First-principles data

| crystal | symmetry | theory | calculated smallest direct gap [eV] |
|---|---|---|---|
| HfGeTi₂O₈ | Pmm2, orthorhombic | rVV10 | 1.859 |
| YAl₃Ga₂N₆ | P3m1, trigonal | DFT-r2SCAN | 1.492 |